crystal & symmetry & system & method & remark & result \\
\hline
K4SnO4 & P-1 & V on Sn's site, in the growth that favours it most & r2SCAN with HSE06 band edges & further charges may be stable; Its formation energy is below zero at every Fermi level, so either the crystal takes up this defect in bulk, or a competing phase that would limit it isn't listed & formation energy with Fermi level at valence band top (charge +1) -3.35 eV; formation energy with Fermi level at valence band top (charge 0) -0.34 eV \\
antiperovskite Tb3InN & - & (110) surface, outermost layer 2 Tb, subsurface TbInN & r2SCAN & - & work function 2.8 eV \\
Cu3PSe3S & Cm & Cu-site vacancy (V_Cu), crystallographic site 2a located at 0, 0, 0 & r2SCAN with HSE06 band edges & - & transition level above valence band (0/-1) 0.04 eV; transition level below conduction band (0/-1) 1.09 eV \\
BaCaAu3 & Cmcm & (010) surface, outermost layer Ca, subsurface Au & r2SCAN & - & tensile surface stress averaged over directions 0.7 N/m \\